Calculated properties

| Formula | Space group | Case | Functional | Remark | Result |
|---|---|---|---|---|---|
| InAlO3 | P63/mmc, #194 | -0.5% biaxial strain in the (0001) plane | DFT (PBEsol) | - | strain energy 0.665 meV atom⁻¹; average in-plane normal stress (+ tensile, − compressive) -1.691 GPa |
| ordered Cd0.5Zn0.5O | P3m1, #156 | +2% biaxial strain in the (0001) plane | DFT (PBEsol) | - | strain energy 4.489 meV atom⁻¹; average in-plane normal stress (+ tensile, − compressive) 2.643 GPa |
| MgSbF5 | P21/c, #14 | -0.8% biaxial strain in the (010) plane | PET-MAD-S 1.6 (machine-learned potential) | - | strain energy 0.391 meV atom⁻¹; average in-plane normal stress (+ tensile, − compressive) -0.586 GPa |
| In4Ga2PAs5 | C2, #5 | +0.75% biaxial strain in the (001) plane | SevenNet-0 (machine-learned potential) | - | strain energy 0.630 meV atom⁻¹; average in-plane normal stress (+ tensile, − compressive) 0.495 GPa |
| Sn2MgO3 | P4/nmm, #129 | -1.5% biaxial strain in the (001) plane | rev-vdW-DF2 | - | strain energy 5.366 meV atom⁻¹; average in-plane normal stress (+ tensile, − compressive) -3.129 GPa |
| ordered Ta0.5Nb1.5AsBi | Pmm2, #25 | +1.5% uniaxial strain along [001] | MACE-MPA-0 (machine-learned potential) | - | strain energy 1.005 meV atom⁻¹; tension-positive uniaxial stress 1.048 GPa |
| 2H-SnS2 | - | +1% biaxial strain in the (0001) plane | DFT (LDA) | - | strain energy 1.935 meV atom⁻¹; average in-plane normal stress (+ tensile, − compressive) 1.452 GPa |
| Al2B3N2P3 | Cm, #8 | +3% uniaxial strain along [010], other dimensions held | MACE-MPA-0 (machine-learned potential) | - | strain energy 5.687 meV atom⁻¹; tension-positive uniaxial stress 4.930 GPa |
| HfO2 | Pca21, #29 | -1% biaxial strain in the (001) plane | SevenNet-0 (machine-learned potential) | - | strain energy 3.097 meV atom⁻¹; average in-plane normal stress (+ tensile, − compressive) -4.467 GPa |
| YNb | Cm, #8 | -2% uniaxial strain along [100] | MACE-MPA-0 (machine-learned potential) | doubtful: it relaxed to a cell whose proportions differ from the given one's by over 8% | strain energy 1.818 meV atom⁻¹; tension-positive uniaxial stress -1.222 GPa |
| W2MoO9 | P-3m1, #164 | +1.2% biaxial strain in the (11-20) plane | DFT (PBEsol) | - | strain energy 4.285 meV atom⁻¹; average in-plane normal stress (+ tensile, − compressive) 4.563 GPa |
| Hf2Zr3CN4 | R-3m, #166 | +0.5% biaxial strain in the (0001) plane | PET-MAD-S 1.6 (machine-learned potential) | - | strain energy 0.738 meV atom⁻¹; average in-plane normal stress (+ tensile, − compressive) 1.939 GPa |
| NaBH8O7 | P-1, #2 | +2% biaxial strain in the (001) plane, other dimensions held | PBE+D3(BJ) | - | strain energy 0.750 meV atom⁻¹; average in-plane normal stress (+ tensile, − compressive) 1.354 GPa |
| beta-Ag2Te | P21/c, #14 | +1.6% biaxial strain in the (010) plane, other dimensions held | DFT (r2SCAN) | - | strain energy 5.011 meV atom⁻¹; average in-plane normal stress (+ tensile, − compressive) 2.112 GPa |
| MnGa2S4 | - | 2D slab, +0.75% biaxial strain in its plane | PET-OMat-S (machine-learned potential) | - | strain energy 0.746 meV atom⁻¹; mean in-plane stress (σxx + σyy)/2 (negative in compression) 0.919 N/m |
| MgI2 | R-3m, #166 | -0.8% biaxial strain in the (0001) plane | vdW-DF | - | strain energy 0.878 meV atom⁻¹; average in-plane normal stress (+ tensile, − compressive) -0.482 GPa |